First-principles data

The (010) facet of ordered Mg₀.₂Zn₀.₈Se₀.₈Te₀.₂ [Imm2, No. 44] (8.2 Å thick) was studied in HSE12, where its ionization potential equals 6.20 eV. Within DFT (r2SCAN), the (101) facet of Fe1 Ga2 Ir3 [P4/mmm, No. 123] (5.7 Å thick) is found to have a mean density of states in a window of roughly ±0.2 eV centred on E_F of 0.460 states/eV per atom, an electron spin polarization in an energy window around E_F of 0.29 % and a largest local spin magnetic moment μ_spin of 3.350 μB. Within DFT (r2SCAN), Br2 Co1 F2 K2 [C2/m, No. 12] is found to have a largest local spin magnetic moment μ_spin of 2.669 μB. The (100) facet of Cu5 Ni1 [C2/m, No. 12] (3.8 Å thick) was studied in MEAM (force field), where its surface formation energy equals 1.40 J/m². Co1 Hf1 Ir1 Zr1 [F4̄3m, No. 216] was studied in r²SCAN+rVV10 (remark: not the ground state), where its mean density of states in a window of roughly ±0.4 eV centred on E_F equals 0.510 states/eV per atom, its electron spin polarization in an energy window around E_F equals 36.57 % and its largest local spin magnetic moment μ_spin equals 1.700 μB. Within HSEsol, the (100) surface of In4GaAs5 [I-4] (14.2 Å film) is found to have an electron affinity (EA) of 3.71 eV. ordered ZrW₀.₅Mo₁.₅ [R3̄m, No. 166] was studied in DFT (PBEsol), where its atomic volume equals 17.9 A^3/atom. As substituting for N (site 2 of 3) in Zn3MoN4 [Pmn21] (1 in 16) was studied in DFT (PBEsol), where its theoretical largest spacing between adjacent energy levels near the Fermi level equals 1.341 eV and its theoretical highest occupied to lowest unoccupied eigenvalue gap equals 1.341 eV.